Relaxed structures from a DFT study of these cases:
- MoO2Cl2 adsorbed on a full inhibitor layer of (dimethylamino)dimethyl(3,3,3-trifluoropropyl)silane (bound by SiMe2(C2H4CF3)(NMe2) + H* → SiC5H10F3* + C2H7N; 1.8 per nm²) on amorphous Al2O3 with 7.2 OH per nm²
- the reaction O-H* + MoO2Cl2 → O-MoO2Cl* + HCl at a full inhibitor layer of (dimethylamino)dimethyl(3,3,3-trifluoropropyl)silane (bound by SiMe2(C2H4CF3)(NMe2) + H* → SiC5H10F3* + C2H7N; 1.8 per nm²) on amorphous Al2O3 with 7.2 OH per nm²
- the reaction O-[C5H10F3Si]* + MoO2Cl2 → O-MoOCl2(O[C5H10F3Si])* at a full inhibitor layer of (dimethylamino)dimethyl(3,3,3-trifluoropropyl)silane (bound by SiMe2(C2H4CF3)(NMe2) + H* → SiC5H10F3* + C2H7N; 1.8 per nm²) on amorphous Al2O3 with 7.2 OH per nm²
- MoO2Cl2 adsorbed on a full inhibitor layer of (dimethylamino)dimethyl(3,3,3-trifluoropropyl)silane (bound by SiMe2(C2H4CF3)(NMe2) + H* → SiC5H10F3* + C2H7N; 1.8 per nm²), less one molecule per cell, on amorphous Al2O3 with 7.2 OH per nm²
- the reaction O-H* + MoO2Cl2 → O-MoO2Cl* + HCl at a full inhibitor layer of (dimethylamino)dimethyl(3,3,3-trifluoropropyl)silane (bound by SiMe2(C2H4CF3)(NMe2) + H* → SiC5H10F3* + C2H7N; 1.8 per nm²), less one molecule per cell, on amorphous Al2O3 with 7.2 OH per nm²
- the reaction O-[C5H10F3Si]* + MoO2Cl2 → O-MoO2Cl* + [C5H10F3Si]Cl at a full inhibitor layer of (dimethylamino)dimethyl(3,3,3-trifluoropropyl)silane (bound by SiMe2(C2H4CF3)(NMe2) + H* → SiC5H10F3* + C2H7N; 1.8 per nm²), less one molecule per cell, on amorphous Al2O3 with 7.2 OH per nm²

They can include metastable forms and reference structures, such as a clean host or a free molecule. Learned potentials proposed many of the starting structures, and made any amorphous part.

A slab (Al36C10Cl2F6H32MoO63Si2), relaxed in r2SCAN+rVV10 with the first 52 atoms held:
152
Lattice="10.3634 0 0 -0.0736 10.699 0 0 0 30" pbc="T T F"
H 0.559 4.656 6
H 9.607 0.713 6.199
H 5.632 10.403 6.731
O 0.467 5.129 6.829
O 9.748 10.666 6.761
H 9.216 6.821 7.071
O 5.081 10.394 7.52
H 5.85 3.325 7.611
H 1.074 0.032 7.696
O 8.667 6.339 7.703
O 9.895 2.857 7.856
O 7.309 9.059 7.923
O 7.394 1.112 8.008
O 5.21 2.731 8.013
O 2.407 3.369 8.13
Al 9.449 4.684 8.081
Al 1.776 5.05 8.104
O 2.843 6.349 8.106
Al 8.641 10.293 8.097
O 1.708 0.529 8.281
Al 1.059 2.227 8.485
Al 5.694 1.061 8.626
O 7.882 4.029 8.639
O 9.609 8.793 8.656
Al 8.473 2.212 8.85
Al 5.698 9.097 8.78
Al 8.071 7.672 8.858
O 3.776 9.044 9.201
Al 3.864 3.176 9.336
O 0.419 4.942 9.326
O 9.387 0.712 9.424
Al 3.141 7.388 9.432
O 4.031 1.361 9.509
O 6.329 7.542 9.528
Al 2.936 10.63 9.5
O 5.972 10.427 9.972
Al 6.879 4.149 10.114
O 0.801 2.328 10.245
O 5.134 4.168 10.174
Al 10.305 8.272 10.16
O 1.593 7.613 10.329
O 9.011 7.104 10.36
O 7.605 2.534 10.503
O 2.728 4.054 10.619
Al 0.226 0.58 10.739
O 4.096 6.629 10.674
Al 0.954 4.024 10.781
O 1.936 10.629 10.955
O 7.274 5.504 11.122
Al 5.875 6.843 11.183
O 9.971 9.604 11.252
Al 4.009 4.947 11.604
Al 5.894 10.113 11.636
Al 8.889 5.939 11.712
O 10.05 4.547 11.953
Al 8.024 1.819 12.086
Al 1.988 7.263 12.082
O 9.747 1.322 12.215
O 6.38 8.447 12.197
O 4.392 10.532 12.479
O 6.876 0.569 12.571
O 2.475 5.646 12.569
O 5.231 5.976 12.622
O 0.261 7.417 12.659
Al 2.561 10.388 12.687
O 4.524 3.56 12.755
Al 10.095 9.122 12.897
O 2.733 8.526 13.064
O 7.664 3.122 13.191
O 2.316 1.422 13.329
O 8.599 5.924 13.528
O 0.889 10.217 13.526
Al 0.414 1.197 13.709
Al 3.501 2.59 13.825
Al 6.026 3.342 13.765
Al 9.642 4.357 13.812
Al 7.062 8.495 13.886
Al 5.37 0.249 14.006
O 8.814 8.629 13.964
O 0.287 2.908 14.343
Al 2.263 5.354 14.315
Al 5.132 6.141 14.33
Al 9.954 7.028 14.448
O 5.085 1.916 14.494
O 0.542 5.502 14.533
H 1.231 3.251 14.658
O 2.618 3.733 14.784
O 6.483 7.148 14.833
O 6.621 10.001 14.772
O 9.446 0.886 14.942
O 6.046 4.709 14.893
O 3.489 6.575 14.876
Al 2.84 8.329 14.938
O 3.898 9.986 14.868
Al 7.63 5.627 15.184
O 0.981 8.041 15.174
O 8.659 4.132 15.375
Al 8.059 10.637 15.645
Al 9.202 2.494 15.838
H 3.873 10.124 15.826
O 8.882 6.768 15.936
H 0.772 8.357 16.062
H 8.597 7.623 16.333
O 7.645 1.552 16.351
O 3.004 8.585 16.691
H 6.856 1.864 16.799
O 8.475 9.368 16.751
O 10.225 2.507 17.214
F 6.836 5.446 17.365
H 2.181 4.815 17.504
H 9.616 5.364 17.664
H 8.521 9.503 17.702
H 3.28 0.64 17.817
H 2.787 3.197 17.809
H 5.567 10.327 17.981
F 5.444 2.218 18.094
H 0.476 9.855 18.108
C 2.146 3.983 18.213
Si 2.782 8.934 18.245
Si 0.398 3.382 18.466
H 0.419 8.118 18.467
H 7.901 3.544 18.615
C 9.633 4.884 18.648
C 3.492 10.651 18.624
C 7.146 5.475 18.715
C 0.962 9.048 18.664
C 5.001 10.691 18.847
F 7.468 6.757 18.978
C 8.219 4.488 19.069
H 4.699 7.634 19.126
C 5.583 1.37 19.159
H 2.588 4.324 19.154
H 3.221 6.687 19.173
F 5.988 5.22 19.337
C 3.628 7.687 19.34
H 10.038 5.617 19.352
H 3.068 0.332 19.522
F 6.902 1.372 19.464
O 8.249 9.476 19.649
H 0.849 9.271 19.729
H 5.286 10.058 19.692
H 0.929 1.438 19.903
C 0.289 2.319 20.004
F 4.946 1.948 20.187
H 9.631 1.959 20.152
H 8.155 4.345 20.151
H 3.507 7.926 20.401
H 0.597 2.854 20.907
O 9.396 7.536 21.156
Mo 8.383 8.869 21.21
Cl 6.353 8.262 21.957
Cl 9.293 10.435 22.534

A slab (Al36C10Cl2F6H32MoO63Si2), relaxed in r2SCAN+rVV10 with the first 52 atoms held:
152
Lattice="10.3634 0 0 -0.0736 10.699 0 0 0 30" pbc="T T F"
H 0.559 4.656 6
H 9.607 0.713 6.199
H 5.632 10.403 6.731
O 0.467 5.129 6.829
O 9.748 10.666 6.761
H 9.216 6.821 7.071
O 5.081 10.394 7.52
H 5.85 3.325 7.611
H 1.074 0.032 7.696
O 8.667 6.339 7.703
O 9.895 2.857 7.856
O 7.309 9.059 7.923
O 7.394 1.112 8.008
O 5.21 2.731 8.013
O 2.407 3.369 8.13
Al 9.449 4.684 8.081
Al 1.776 5.05 8.104
O 2.843 6.349 8.106
Al 8.641 10.293 8.097
O 1.708 0.529 8.281
Al 1.059 2.227 8.485
Al 5.694 1.061 8.626
O 7.882 4.029 8.639
O 9.609 8.793 8.656
Al 8.473 2.212 8.85
Al 5.698 9.097 8.78
Al 8.071 7.672 8.858
O 3.776 9.044 9.201
Al 3.864 3.176 9.336
O 0.419 4.942 9.326
O 9.387 0.712 9.424
Al 3.141 7.388 9.432
O 4.031 1.361 9.509
O 6.329 7.542 9.528
Al 2.936 10.63 9.5
O 5.972 10.427 9.972
Al 6.879 4.149 10.114
O 0.801 2.328 10.245
O 5.134 4.168 10.174
Al 10.305 8.272 10.16
O 1.593 7.613 10.329
O 9.011 7.104 10.36
O 7.605 2.534 10.503
O 2.728 4.054 10.619
Al 0.226 0.58 10.739
O 4.096 6.629 10.674
Al 0.954 4.024 10.781
O 1.936 10.629 10.955
O 7.274 5.504 11.122
Al 5.875 6.843 11.183
O 9.971 9.604 11.252
Al 4.009 4.947 11.604
Al 5.895 10.114 11.637
Al 8.888 5.938 11.711
O 10.048 4.547 11.952
Al 8.024 1.82 12.086
Al 1.987 7.262 12.082
O 9.747 1.322 12.213
O 6.38 8.448 12.198
O 4.392 10.532 12.48
O 6.877 0.569 12.571
O 2.474 5.645 12.568
O 5.231 5.976 12.622
O 0.261 7.417 12.659
Al 2.561 10.388 12.686
O 4.524 3.56 12.756
Al 10.095 9.122 12.897
O 2.734 8.527 13.063
O 7.664 3.123 13.192
O 2.317 1.421 13.328
O 8.599 5.923 13.529
O 0.889 10.217 13.526
Al 0.414 1.197 13.707
Al 3.502 2.59 13.826
Al 6.026 3.343 13.766
Al 9.64 4.357 13.81
Al 7.063 8.497 13.888
Al 5.37 0.249 14.007
O 8.814 8.627 13.963
O 0.287 2.908 14.337
Al 2.263 5.354 14.314
Al 5.132 6.141 14.33
Al 9.955 7.028 14.446
O 5.086 1.916 14.495
O 0.541 5.5 14.53
H 1.229 3.25 14.654
O 2.617 3.732 14.783
O 6.484 7.148 14.833
O 6.623 10.003 14.774
O 9.441 0.887 14.937
O 6.047 4.709 14.896
O 3.489 6.574 14.874
Al 2.84 8.327 14.936
O 3.899 9.984 14.87
Al 7.631 5.627 15.185
O 0.982 8.039 15.171
O 8.659 4.13 15.376
Al 8.06 10.638 15.648
Al 9.208 2.494 15.836
H 3.876 10.118 15.829
O 8.885 6.767 15.936
H 0.776 8.348 16.062
H 8.602 7.623 16.335
O 7.654 1.551 16.368
O 3.001 8.579 16.689
H 6.862 1.863 16.81
O 8.484 9.369 16.751
O 10.257 2.508 17.192
F 6.861 5.469 17.387
H 2.188 4.836 17.515
H 9.623 5.361 17.685
H 8.511 9.509 17.701
H 3.215 0.607 17.839
H 2.807 3.215 17.775
H 5.524 10.338 17.99
F 5.419 2.21 18.102
C 2.166 3.988 18.205
H 0.456 9.734 18.189
Si 2.791 8.886 18.253
H 0.458 7.979 18.444
Si 0.423 3.369 18.454
H 7.927 3.498 18.552
C 3.447 10.622 18.642
C 9.639 4.856 18.656
C 7.145 5.414 18.742
C 0.973 8.913 18.697
C 4.956 10.687 18.86
H 2.617 4.31 19.148
C 8.228 4.424 19.051
H 3.333 6.643 19.131
F 7.444 6.68 19.095
H 4.775 7.643 19.06
C 5.522 1.371 19.177
F 5.981 5.096 19.323
C 3.71 7.653 19.305
H 10.027 5.578 19.381
H 3.02 0.287 19.546
F 6.832 1.376 19.526
O 8.288 9.535 19.662
H 5.25 10.053 19.7
H 0.853 9.07 19.773
H 0.938 1.396 19.857
C 0.315 2.287 19.978
H 9.651 1.943 20.128
H 8.16 4.226 20.125
F 4.852 1.957 20.179
H 3.62 7.868 20.373
H 0.638 2.801 20.887
Mo 8.087 9.167 21.289
O 6.45 8.892 21.532
Cl 9.272 7.332 21.824
Cl 8.799 0.216 22.541

A slab (Al36C10Cl2F6H32MoO63Si2), relaxed in r2SCAN+rVV10 with the first 52 atoms held:
152
Lattice="10.3634 0 0 -0.0736 10.699 0 0 0 30" pbc="T T F"
H 0.559 4.656 6
H 9.607 0.713 6.199
H 5.632 10.403 6.731
O 0.467 5.129 6.829
O 9.748 10.666 6.761
H 9.216 6.821 7.071
O 5.081 10.394 7.52
H 5.85 3.325 7.611
H 1.074 0.032 7.696
O 8.667 6.339 7.703
O 9.895 2.857 7.856
O 7.309 9.059 7.923
O 7.394 1.112 8.008
O 5.21 2.731 8.013
O 2.407 3.369 8.13
Al 9.449 4.684 8.081
Al 1.776 5.05 8.104
O 2.843 6.349 8.106
Al 8.641 10.293 8.097
O 1.708 0.529 8.281
Al 1.059 2.227 8.485
Al 5.694 1.061 8.626
O 7.882 4.029 8.639
O 9.609 8.793 8.656
Al 8.473 2.212 8.85
Al 5.698 9.097 8.78
Al 8.071 7.672 8.858
O 3.776 9.044 9.201
Al 3.864 3.176 9.336
O 0.419 4.942 9.326
O 9.387 0.712 9.424
Al 3.141 7.388 9.432
O 4.031 1.361 9.509
O 6.329 7.542 9.528
Al 2.936 10.63 9.5
O 5.972 10.427 9.972
Al 6.879 4.149 10.114
O 0.801 2.328 10.245
O 5.134 4.168 10.174
Al 10.305 8.272 10.16
O 1.593 7.613 10.329
O 9.011 7.104 10.36
O 7.605 2.534 10.503
O 2.728 4.054 10.619
Al 0.226 0.58 10.739
O 4.096 6.629 10.674
Al 0.954 4.024 10.781
O 1.936 10.629 10.955
O 7.274 5.504 11.122
Al 5.875 6.843 11.183
O 9.971 9.604 11.252
Al 4.009 4.947 11.604
Al 5.895 10.114 11.636
Al 8.889 5.938 11.71
O 10.05 4.548 11.953
Al 8.022 1.819 12.086
Al 1.986 7.262 12.082
O 9.747 1.324 12.211
O 6.38 8.447 12.196
O 4.393 10.534 12.475
O 6.879 0.565 12.573
O 2.475 5.646 12.57
O 5.231 5.977 12.624
O 0.259 7.418 12.659
Al 2.563 10.39 12.688
O 4.522 3.563 12.758
Al 10.096 9.123 12.897
O 2.733 8.526 13.061
O 7.657 3.122 13.19
O 2.314 1.426 13.323
O 8.601 5.925 13.526
O 0.89 10.219 13.526
Al 0.414 1.199 13.704
Al 3.499 2.592 13.826
Al 6.023 3.344 13.768
Al 9.648 4.361 13.811
Al 7.061 8.497 13.883
Al 5.367 0.25 14.005
O 8.813 8.633 13.966
O 0.288 2.91 14.338
Al 2.265 5.355 14.316
Al 5.13 6.143 14.331
Al 9.955 7.03 14.45
O 5.083 1.917 14.494
O 0.543 5.505 14.533
H 1.23 3.251 14.658
O 2.618 3.734 14.787
O 6.485 7.147 14.829
O 6.615 9.997 14.773
O 9.435 0.888 14.927
O 6.046 4.711 14.901
O 3.488 6.578 14.879
Al 2.835 8.334 14.934
O 3.884 9.999 14.858
Al 7.632 5.628 15.167
O 0.976 8.045 15.171
O 8.657 4.132 15.371
Al 8.059 10.631 15.638
Al 9.192 2.49 15.828
H 3.836 10.145 15.815
O 8.881 6.762 15.936
H 0.762 8.388 16.048
O 7.636 1.546 16.342
H 8.598 7.615 16.337
O 2.991 8.614 16.679
H 6.844 1.842 16.796
O 8.498 9.374 16.75
O 10.222 2.494 17.197
H 2.105 4.849 17.512
F 6.817 5.538 17.457
H 9.55 5.345 17.737
H 8.482 9.504 17.702
H 2.771 3.254 17.822
H 3.145 0.525 18.048
H 5.469 10.225 17.957
F 5.372 2.087 18.097
C 2.099 4.017 18.222
Si 2.821 8.773 18.271
H 0.452 9.518 18.322
H 0.543 7.754 18.443
Si 0.374 3.352 18.467
H 7.862 3.449 18.473
C 9.558 4.809 18.692
C 7.061 5.34 18.799
C 1.017 8.689 18.759
C 3.447 10.489 18.771
H 3.504 6.488 18.921
H 4.884 7.572 18.888
C 4.968 10.564 18.873
C 8.149 4.338 19.043
C 5.554 1.246 19.16
H 2.522 4.373 19.165
C 3.832 7.498 19.175
F 5.888 4.954 19.319
F 7.337 6.565 19.295
F 6.887 1.251 19.41
H 9.919 5.511 19.449
H 3.087 0.069 19.737
O 8.291 9.383 19.671
H 5.329 9.921 19.68
H 0.968 1.388 19.847
H 0.911 8.756 19.846
C 0.305 2.248 19.976
H 9.656 1.856 20.115
H 8.074 4.06 20.098
F 4.961 1.828 20.21
H 3.779 7.61 20.261
H 0.6 2.763 20.894
Mo 8.086 9.031 21.301
O 6.452 8.737 21.538
Cl 9.293 7.23 21.89
Cl 8.761 0.115 22.521

A slab (Al36C10F6H32O61Si2), relaxed in r2SCAN+rVV10 with the first 52 atoms held:
147
Lattice="10.3634 0 0 -0.0736 10.699 0 0 0 27.5" pbc="T T F"
H 0.559 4.656 6
H 9.607 0.713 6.199
H 5.632 10.403 6.731
O 0.467 5.129 6.829
O 9.748 10.666 6.761
H 9.216 6.821 7.071
O 5.081 10.394 7.52
H 5.85 3.325 7.611
H 1.074 0.032 7.696
O 8.667 6.339 7.703
O 9.895 2.857 7.856
O 7.309 9.059 7.923
O 7.394 1.112 8.008
O 5.21 2.731 8.013
O 2.407 3.369 8.13
Al 9.449 4.684 8.081
Al 1.776 5.05 8.104
O 2.843 6.349 8.106
Al 8.641 10.293 8.097
O 1.708 0.529 8.281
Al 1.059 2.227 8.485
Al 5.694 1.061 8.626
O 7.882 4.029 8.639
O 9.609 8.793 8.656
Al 8.473 2.212 8.85
Al 5.698 9.097 8.78
Al 8.071 7.672 8.858
O 3.776 9.044 9.201
Al 3.864 3.176 9.336
O 0.419 4.942 9.326
O 9.387 0.712 9.424
Al 3.141 7.388 9.432
O 4.031 1.361 9.509
O 6.329 7.542 9.528
Al 2.936 10.63 9.5
O 5.972 10.427 9.972
Al 6.879 4.149 10.114
O 0.801 2.328 10.245
O 5.134 4.168 10.174
Al 10.305 8.272 10.16
O 1.593 7.613 10.329
O 9.011 7.104 10.36
O 7.605 2.534 10.503
O 2.728 4.054 10.619
Al 0.226 0.58 10.739
O 4.096 6.629 10.674
Al 0.954 4.024 10.781
O 1.936 10.629 10.955
O 7.274 5.504 11.122
Al 5.875 6.843 11.183
O 9.971 9.604 11.252
Al 4.009 4.947 11.604
Al 5.89 10.113 11.635
Al 8.889 5.938 11.712
O 10.046 4.542 11.952
Al 8.024 1.819 12.087
Al 1.99 7.261 12.079
O 9.746 1.318 12.221
O 6.376 8.451 12.2
O 4.39 10.539 12.48
O 6.873 0.568 12.576
O 2.475 5.645 12.566
O 5.231 5.977 12.62
O 0.262 7.412 12.65
Al 2.559 10.388 12.682
O 4.529 3.558 12.756
Al 10.098 9.119 12.895
O 2.733 8.529 13.056
O 7.671 3.119 13.2
O 2.316 1.416 13.337
O 8.596 5.92 13.53
O 0.887 10.215 13.529
Al 0.41 1.193 13.719
Al 3.504 2.586 13.822
Al 6.03 3.339 13.772
Al 9.632 4.351 13.812
Al 7.067 8.497 13.887
Al 5.387 0.245 14.002
O 8.817 8.616 13.952
Al 2.261 5.354 14.311
Al 5.136 6.14 14.327
O 0.284 2.906 14.353
Al 9.953 7.022 14.434
O 5.084 1.909 14.493
O 0.538 5.493 14.527
H 1.233 3.253 14.654
O 2.616 3.73 14.776
O 6.484 7.15 14.834
O 6.641 10.002 14.784
O 6.048 4.709 14.893
O 3.492 6.57 14.87
Al 2.846 8.322 14.929
O 3.945 9.934 14.869
O 9.448 0.893 14.968
Al 7.627 5.632 15.199
O 0.988 8.023 15.151
O 8.662 4.14 15.387
Al 8.051 10.659 15.674
H 3.974 10.078 15.823
Al 9.209 2.508 15.857
O 8.891 6.781 15.931
H 0.847 8.228 16.083
H 8.605 7.625 16.344
O 7.638 1.581 16.355
O 2.936 8.543 16.694
O 8.446 9.413 16.817
H 6.894 1.864 16.891
H 3.887 0.674 17.301
O 10.214 2.523 17.253
F 6.839 5.522 17.322
H 2.167 4.897 17.424
H 9.631 5.425 17.612
H 8.94 9.637 17.608
H 2.775 3.275 17.685
H 5.107 10.284 17.819
H 0.844 10.522 17.977
C 2.155 4.059 18.127
C 4.124 10.688 18.102
F 5.482 2.548 18.238
Si 2.953 9.192 18.164
Si 0.414 3.459 18.45
H 7.898 3.642 18.58
C 9.648 4.958 18.601
H 0.55 8.87 18.571
C 1.222 9.734 18.638
C 7.183 5.597 18.674
F 7.554 6.865 18.883
H 2.639 4.396 19.048
C 8.231 4.582 19.031
H 4.638 7.707 19.2
F 6.69 1.099 19.3
C 5.504 1.75 19.344
F 6.027 5.4 19.319
H 10.059 5.702 19.291
C 4.337 0.803 19.386
H 3.01 7.081 19.432
C 3.61 7.995 19.43
H 3.445 1.407 19.572
H 1.161 10.1 19.665
H 1.077 1.674 20.053
C 0.367 2.503 20.059
H 8.167 4.445 20.113
H 9.739 2.076 20.237
H 4.495 0.168 20.261
F 5.547 2.568 20.408
H 3.592 8.402 20.445
H 0.616 3.145 20.909

A slab (Al36C10F6H32O61Si2), relaxed in r2SCAN+rVV10 with the first 52 atoms held:
147
Lattice="10.3634 0 0 -0.0736 10.699 0 0 0 27.5" pbc="T T F"
H 0.559 4.656 6
H 9.607 0.713 6.199
H 5.632 10.403 6.731
O 0.467 5.129 6.829
O 9.748 10.666 6.761
H 9.216 6.821 7.071
O 5.081 10.394 7.52
H 5.85 3.325 7.611
H 1.074 0.032 7.696
O 8.667 6.339 7.703
O 9.895 2.857 7.856
O 7.309 9.059 7.923
O 7.394 1.112 8.008
O 5.21 2.731 8.013
O 2.407 3.369 8.13
Al 9.449 4.684 8.081
Al 1.776 5.05 8.104
O 2.843 6.349 8.106
Al 8.641 10.293 8.097
O 1.708 0.529 8.281
Al 1.059 2.227 8.485
Al 5.694 1.061 8.626
O 7.882 4.029 8.639
O 9.609 8.793 8.656
Al 8.473 2.212 8.85
Al 5.698 9.097 8.78
Al 8.071 7.672 8.858
O 3.776 9.044 9.201
Al 3.864 3.176 9.336
O 0.419 4.942 9.326
O 9.387 0.712 9.424
Al 3.141 7.388 9.432
O 4.031 1.361 9.509
O 6.329 7.542 9.528
Al 2.936 10.63 9.5
O 5.972 10.427 9.972
Al 6.879 4.149 10.114
O 0.801 2.328 10.245
O 5.134 4.168 10.174
Al 10.305 8.272 10.16
O 1.593 7.613 10.329
O 9.011 7.104 10.36
O 7.605 2.534 10.503
O 2.728 4.054 10.619
Al 0.226 0.58 10.739
O 4.096 6.629 10.674
Al 0.954 4.024 10.781
O 1.936 10.629 10.955
O 7.274 5.504 11.122
Al 5.875 6.843 11.183
O 9.971 9.604 11.252
Al 4.009 4.947 11.604
Al 5.891 10.116 11.637
Al 8.889 5.937 11.708
O 10.044 4.541 11.949
Al 8.021 1.819 12.087
Al 1.988 7.261 12.078
O 9.745 1.32 12.218
O 6.375 8.45 12.197
O 4.391 10.535 12.484
O 6.876 0.566 12.578
O 2.475 5.646 12.568
O 5.233 5.976 12.623
O 0.26 7.414 12.649
Al 2.559 10.39 12.686
O 4.53 3.56 12.757
Al 10.097 9.121 12.895
O 2.732 8.53 13.054
O 7.666 3.121 13.199
O 2.312 1.421 13.326
O 8.594 5.92 13.524
O 0.886 10.217 13.532
Al 0.408 1.195 13.715
Al 3.501 2.587 13.817
Al 6.027 3.34 13.779
Al 9.63 4.349 13.808
Al 7.064 8.497 13.88
Al 5.374 0.245 14.012
O 8.813 8.622 13.952
Al 2.259 5.355 14.314
Al 5.132 6.141 14.331
O 0.28 2.905 14.35
Al 9.953 7.021 14.43
O 5.08 1.912 14.495
O 0.534 5.491 14.519
H 1.229 3.253 14.654
O 2.612 3.729 14.771
O 6.487 7.149 14.826
O 6.629 9.995 14.784
O 6.045 4.711 14.908
O 3.49 6.575 14.869
Al 2.836 8.327 14.925
O 3.902 9.972 14.871
O 9.433 0.894 14.954
O 0.981 8.022 15.145
Al 7.629 5.635 15.18
O 8.649 4.138 15.381
Al 8.051 10.644 15.667
Al 9.198 2.505 15.848
H 3.867 10.145 15.821
O 8.894 6.771 15.926
H 0.846 8.233 16.077
H 8.602 7.61 16.34
O 7.633 1.557 16.369
O 2.913 8.562 16.681
O 8.449 9.401 16.813
H 6.929 1.782 16.979
O 10.207 2.551 17.234
H 1.727 5.292 17.3
H 2.668 3.805 17.435
F 6.839 5.8 17.448
H 8.957 9.614 17.598
H 4.791 10.564 17.702
H 9.476 5.51 17.823
H 3.338 0.741 17.861
C 1.949 4.442 17.953
H 7.797 3.556 18.202
Si 2.957 9.006 18.224
H 0.738 10.087 18.269
C 3.883 10.656 18.315
Si 0.381 3.535 18.407
C 9.451 4.874 18.715
H 0.608 8.369 18.721
C 6.966 5.379 18.763
C 1.207 9.279 18.841
F 6.065 1.832 18.911
C 8.038 4.342 18.921
H 2.435 4.829 18.853
H 4.927 7.746 18.992
F 5.752 4.925 19.102
H 3.475 6.765 19.117
C 3.871 7.77 19.271
F 4.124 2.698 19.361
F 7.195 6.494 19.472
H 9.744 5.504 19.561
C 4.372 0.378 19.722
H 1.405 1.725 19.726
C 4.986 1.748 19.749
C 0.659 2.496 19.937
H 7.902 3.908 19.915
H 1.162 9.557 19.897
H 5.031 10.385 20.142
H 10.106 1.985 20.244
H 3.813 7.992 20.339
H 3.521 0.411 20.408
H 1.022 3.086 20.781
F 5.438 2.091 20.97

A slab (Al36C10ClF6H31MoO63Si2), relaxed in r2SCAN+rVV10 with the first 52 atoms held:
150
Lattice="10.3634 0 0 -0.0736 10.699 0 0 0 30" pbc="T T F"
H 0.559 4.656 6
H 9.607 0.713 6.199
H 5.632 10.403 6.731
O 0.467 5.129 6.829
O 9.748 10.666 6.761
H 9.216 6.821 7.071
O 5.081 10.394 7.52
H 5.85 3.325 7.611
H 1.074 0.032 7.696
O 8.667 6.339 7.703
O 9.895 2.857 7.856
O 7.309 9.059 7.923
O 7.394 1.112 8.008
O 5.21 2.731 8.013
O 2.407 3.369 8.13
Al 9.449 4.684 8.081
Al 1.776 5.05 8.104
O 2.843 6.349 8.106
Al 8.641 10.293 8.097
O 1.708 0.529 8.281
Al 1.059 2.227 8.485
Al 5.694 1.061 8.626
O 7.882 4.029 8.639
O 9.609 8.793 8.656
Al 8.473 2.212 8.85
Al 5.698 9.097 8.78
Al 8.071 7.672 8.858
O 3.776 9.044 9.201
Al 3.864 3.176 9.336
O 0.419 4.942 9.326
O 9.387 0.712 9.424
Al 3.141 7.388 9.432
O 4.031 1.361 9.509
O 6.329 7.542 9.528
Al 2.936 10.63 9.5
O 5.972 10.427 9.972
Al 6.879 4.149 10.114
O 0.801 2.328 10.245
O 5.134 4.168 10.174
Al 10.305 8.272 10.16
O 1.593 7.613 10.329
O 9.011 7.104 10.36
O 7.605 2.534 10.503
O 2.728 4.054 10.619
Al 0.226 0.58 10.739
O 4.096 6.629 10.674
Al 0.954 4.024 10.781
O 1.936 10.629 10.955
O 7.274 5.504 11.122
Al 5.875 6.843 11.183
O 9.971 9.604 11.252
Al 4.009 4.947 11.604
Al 8.879 5.938 11.709
Al 5.945 10.139 11.659
O 10.043 4.553 11.95
Al 8.078 1.823 12.065
Al 1.969 7.271 12.093
O 9.803 1.346 12.202
O 6.386 8.423 12.161
O 7.041 0.513 12.538
O 4.421 10.508 12.526
O 2.452 5.647 12.56
O 5.224 5.979 12.624
O 0.223 7.463 12.705
Al 2.566 10.364 12.676
O 4.552 3.556 12.754
Al 10.051 9.172 12.916
O 2.746 8.507 13.078
O 7.711 3.122 13.189
O 2.337 1.418 13.298
O 8.606 5.961 13.533
O 0.915 10.205 13.506
Al 0.479 1.203 13.68
Al 3.508 2.594 13.804
Al 6.056 3.283 13.781
Al 9.614 4.338 13.801
Al 7.003 8.445 13.844
O 8.73 8.859 14.039
Al 5.201 0.175 14.136
O 0.283 2.9 14.346
Al 2.269 5.332 14.306
Al 5.131 6.092 14.336
Al 9.999 6.98 14.45
O 5.054 1.884 14.48
O 0.548 5.465 14.523
H 1.215 3.253 14.671
O 6.479 9.908 14.728
O 2.621 3.717 14.774
O 6.49 7.105 14.827
O 9.522 0.836 14.871
O 6.051 4.664 14.893
O 3.489 6.543 14.873
Al 2.818 8.291 14.968
O 3.738 10.002 14.954
Al 7.615 5.603 15.232
O 0.964 8.024 15.186
Al 8.074 10.549 15.304
O 8.665 4.129 15.377
Al 9.144 2.428 15.758
O 7.525 1.51 15.924
O 8.914 6.776 15.917
H 3.685 10.097 15.922
H 0.829 8.177 16.131
H 8.604 7.586 16.346
H 6.874 1.577 16.633
O 2.969 8.505 16.721
O 8.25 9.586 16.821
O 9.969 2.334 17.251
F 6.897 5.756 17.268
H 1.667 4.684 17.621
H 7.569 3.266 17.844
H 0.141 9.037 17.94
H 9.254 5.242 17.989
H 0.378 7.274 18.044
O 5.942 8.457 18.041
O 6.355 0.455 18.175
H 2.44 3.196 18.17
F 5.394 4.509 18.243
Mo 7.102 9.664 18.243
Si 2.565 8.482 18.289
C 1.678 3.938 18.422
C 6.612 5.009 18.442
C 0.707 8.242 18.439
H 2.455 0.234 18.545
Si -0.002 3.155 18.593
C 7.657 3.968 18.676
H 3.46 6.22 18.658
H 4.039 10.383 18.695
C 9.073 4.525 18.796
C 3.012 10.164 19.007
H 1.994 4.431 19.344
C 3.391 7.126 19.262
F 6.545 5.925 19.403
H 0.404 8.26 19.49
H 7.347 3.426 19.573
H 4.403 7.39 19.564
H 9.192 5.064 19.741
H 0.486 1.091 19.848
C 10.272 1.996 20.052
H 2.817 6.877 20.159
H 9.243 1.684 20.25
Cl 8.104 9.398 20.253
F 3.104 1.937 20.52
C 2.918 10.262 20.527
F 4.95 0.853 20.851
H 1.88 10.247 20.872
H 0.306 2.445 20.965
H 3.432 9.431 21.018
C 3.617 0.818 21.074
F 3.442 0.927 22.408
